DFT results

Within HSE06 hybrid DFT, nickel on the iron site in τ4-FeAl3Si2 (No. 60) (1 in every 4 substituted) (remark: doubtful) is found to have a substitutional energy of -0.8 eV.
Within GAM, AuAg5 (No. 189) is found to have a D(E) averaged from about 0.2 eV below to about 0.2 eV above E_F of 0.287 states/eV per atom.
Boron on the silicon site in ordered CaGe0.5Si0.5N2 (No. 82) (1 in every 4 substituted) was studied in SOGGA, where its total spin moment per cell equals 0.963 μ_B and its maximum local spin moment equals 0.107 μ_B.
Within MACE-MPA-0 (machine-learned potential), La2AsTe (No. 123) is found to have a modulus of rigidity (Hill average) of 33.07 GPa, a VRH Young's modulus of 83.76 GPa, an elastic stiffness c11 of 102.0 GPa, an elastic stiffness c12 of 59.23 GPa, an elastic stiffness c13 of 16.82 GPa and an elastic stiffness c33 of 147.8 GPa.
Cr3Pt3Au2 (No. 65) was studied in PBEsol+SOC (remark: not the ground state), where its computed energy gap equals 0.0 eV.
Neutral antisite vanadium on the ruthenium sublattice in V7Ru (No. 229) (32-site supercell) was studied in MS1, where its D(E) averaged from about 0.4 eV below to about 0.4 eV above E_F equals 1.359 states/eV per atom.
Within HSE03, Fe6PdPt3Ni4 (No. 1) (remark: doubtful: the cells may be in different spin or electronic states, so their differences needn't come from the stated change) is found to have a D(E) averaged from about 0.4 eV below to about 0.4 eV above E_F of 0.402 states/eV per atom, a spin polarization around the Fermi energy of -46.86 % and a maximum local spin moment of 3.346 μ_B.
Within HSE06 hybrid DFT, Sr3Zr2PbO9 (No. 164) is found to have a computed energy gap of 5.0 eV.
A neutral Sn-on-Pb antisite (site 2 of 4) in Pb2SnS2Te (P3m1) (36-atom cell) was studied in HSE06 hybrid DFT (remark: doubtful: the cells may differ in a second way, such as a distortion that only some of them made, so their differences needn't come from the stated change), where its computed widest gap in the density of states around E_F equals 0.650 eV and its computed energy gap between occupied and unoccupied states equals 0.650 eV.
Within BEEF-vdW, oxygen on the sulfur site in Ti5As2S (No. 55) (1 in every 4 substituted) is found to have a D(E) averaged from about 0.4 eV below to about 0.4 eV above E_F of 0.785 states/eV per atom.
Tungsten on the scandium site in Mg6LaSc (No. 123) (1 in every 4 substituted) was studied in HSE06 hybrid DFT, where its D(E) averaged from about 0.4 eV below to about 0.4 eV above E_F equals 0.482 states/eV per atom.
Within SevenNet-0 (machine-learned potential), a neutral Ge interstitial in GeFCl (P1) (36-atom cell, from the pure elements) (remark: doubtful: it includes the strain energy of another functional's geometry) is found to have a defect formation energy of 1.7 eV.
Within DFT (PBEsol), neutral antisite antimony on the indium sublattice (site 4 of 4) in In4Ga3As6Sb (No. 160) (42-site supercell) (remark: doubtful) is found to have a total spin moment per cell of 0.247 μ_B and a maximum local spin moment of 0.041 μ_B.
Within DFT (PBEsol), the (110) surface of Co2PtPd (P4/mmm) (9.3 Å film) is found to have an electron work function of 5.0 eV.
Within DFT (PBEsol), Ti substituting for Hf (4-fold site) in Hf3NbCN2 (I4mm) (1 in 15) is found to have a substitutional energy of 0.0 eV.
Within r²SCAN+rVV10, neutral antisite tin on the germanium sublattice in SnGe2N4 (No. 122) (28-atom cell, chemical potentials of the pure elements) is found to have a defect formation energy of 0.9 eV.
The (010) facet of MoPAs (No. 36) (5.7 Å thick film) was studied in DFT (PBEsol), where its electron work function equals 4.9 eV.
The (110) facet of ScV4Ru5 (No. 123) (4.2 Å thick film) was studied in r2SCAN meta-GGA, where its electron work function equals 4.4 eV.
Within r2SCAN meta-GGA, CuAg3 (P63/mmc) is found to have a D(E) averaged from about 0.4 eV below to about 0.4 eV above E_F of 0.291 states/eV per atom and a mixing enthalpy (reference states: Ag and Cu, both in space group P63/mmc) of 83.77 meV/atom.
The (110) surface of K3NbSe2Te2 (Fmm2) (8.1 Å film) was studied in r2SCAN meta-GGA, where its E_vac − E_CBM equals 3.6 eV.
The (010) facet of ordered ZnGa1.5Al1.5 (No. 71) (9.9 Å thick film) was studied in vdW-DF3-opt2, where its electron work function equals 4.6 eV.
A neutral V-on-W antisite (site 2 of 2) in V2W3N5 (P-6m2) (40-atom cell, from the pure elements) was studied in PET-OMAD-S (machine-learned potential), where its defect formation energy equals -2.7 eV.
GaTeSiAs (No. 156) was studied in GAM, where its CBM effective mass equals 0.12 m_e.
Within r²SCAN+rVV10, a neutral interstitial oxygen atom in Fe6PdNi5 (No. 65) (36-site supercell) (remark: doubtful) is found to have a total spin moment per cell of 63.75 μ_B.